Calculated properties

With r²SCAN, we obtain for Ti2BaKO6 (space group Pmm2, orthorhombic) an enthalpy of formation of -2.93 eV per atom.

With PBEsol+SOC, we obtain for Mg2BN2I (space group C2/c, monoclinic) an enthalpy of formation of -1.01 eV per atom.

Calculations on AgY2Mg (space group Fm-3m, cubic) with HSE (remark: doubtful: it includes the strain energy of another functional's geometry) yield an enthalpy of formation of -0.20 eV per atom.

Calculations on SnSr6S8 (space group Fm-3m, cubic) with SCAN (remark: doubtful: it includes the strain energy of another functional's geometry) yield an enthalpy of formation of -2.05 eV per atom.

With r²SCAN, we obtain for CdPo (space group F-43m, cubic) an enthalpy of formation of -0.37 eV per atom.

Calculations on Sn3MgS2Se2 (space group R3m, rhombohedral) with r2SCAN+SOC (remark: doubtful: it includes the strain energy of another functional's geometry) yield an enthalpy of formation of -0.64 eV per atom.

With GGA-PBEsol, we obtain for VWN2 (space group Pmm2) an enthalpy of formation of -0.92 eV per atom.

With HSE, we obtain for Si3C (space group Imm2, orthorhombic) an enthalpy of formation of 0.48 eV per atom.